At the rev-vdW-DF2//r2SCAN+rVV10 level, the etch step (*O)3Si(OCH3) + HF(g) + H2O(g) → (*O)3SiF + CH3OH(g) + H2O(g) (HF replacing OCH3, with H2O as the proton's relay) on α-cristobalite SiO2(101) slab terminated by 4.9 single Si–OH groups per nm² of surface (1.63 nm² surface cell) (remark: not checked against measurements) shows a combined adsorption energy E_ads of both molecules in the pre-reaction complex (negative if favourable) of -1.33 eV, a ΔE (separated reactants → separated products) of -0.13 eV, an energy of the separated products relative to the separated reactants for the best site found of -0.23 eV, a reaction energy from separated reactants to adsorbed products of -1.12 eV and a total desorption energy of the two gaseous products of 0.99 eV.